At the r²SCAN level, YCuAu$_4$Ga$_2$ [R$\bar{3}$m, #166] shows a permittivity at 633 nm (ε1) of -15 and a permittivity at 633 nm (ε2) of 12.
At the r²SCAN level, WFe$_4$Al [F$\bar{4}$3m, #216] shows a permittivity at 633 nm (ε1) of 0.68 and a permittivity at 633 nm (ε2) of 27.
According to r²SCAN, BaRh$_3$Si$_2$ [P6/mmm, #191] has a permittivity at 633 nm (ε1) of -3.3 and a permittivity at 633 nm (ε2) of 18.
At the r²SCAN level, CoSe$_5$ [P2/m, #10] shows a permittivity at 633 nm (ε1) of 7.5 and a permittivity at 633 nm (ε2) of 22.
At the r²SCAN level, Ca$_5$Pd$_3$ [I4/mcm, #140] shows a permittivity at 633 nm (ε1) of -7.9 and a permittivity at 633 nm (ε2) of 11.
According to r²SCAN, Mg$_3$CoAl$_3$Ge$_2$ [P$\bar{6}$2m, #189] has a permittivity at 633 nm (ε1) of 16 and a permittivity at 633 nm (ε2) of 29.
At the r²SCAN level, Cr$_7$Se$_8$ [C2/m, #12] shows a permittivity at 633 nm (ε1) of 0.93 and a permittivity at 633 nm (ε2) of 5.0.
According to r²SCAN+rVV10, La$_3$SnN [P6$_3$/mmc, #194] has a permittivity at 633 nm (ε1) of 2.7 and a permittivity at 633 nm (ε2) of 12.
According to r²SCAN, Y$_2$Au$_3$Ga$_2$ [C2/m, #12] has a permittivity at 633 nm (ε1) of -2.9 and a permittivity at 633 nm (ε2) of 21.
At the r²SCAN level, ThNi$_4$Cd [F$\bar{4}$3m, #216] shows a permittivity at 633 nm (ε1) of -1.9 and a permittivity at 633 nm (ε2) of 20.
According to r²SCAN, LaNiIrGe2 [I-4m2] has a permittivity at 633 nm (ε1) of 5.7 and a permittivity at 633 nm (ε2) of 15.
According to r²SCAN, Ni2CuAl3 [P4/mmm] has a permittivity at 633 nm (ε1) of 6.7 and a permittivity at 633 nm (ε2) of 19.
At the r²SCAN level, Sc$_6$Pd$_5$Pt [Immm, #71] shows a permittivity at 633 nm (ε1) of -5.4 and a permittivity at 633 nm (ε2) of 5.5.
At the r²SCAN+rVV10 level, Pt$_2$SnBi$_3$ [Pm, #6] shows a permittivity at 633 nm (ε1) of 1.0 and a permittivity at 633 nm (ε2) of 30.
At the r²SCAN level, Sr4CuTi3O12 [Im-3m] shows a permittivity at 633 nm (ε1) of 4.0 and a permittivity at 633 nm (ε2) of 3.3.
At the r²SCAN level, Mg$_3$Ag$_4$Al$_2$ [C2/m, #12] shows a permittivity at 633 nm (ε1) of -14 and a permittivity at 633 nm (ε2) of 22.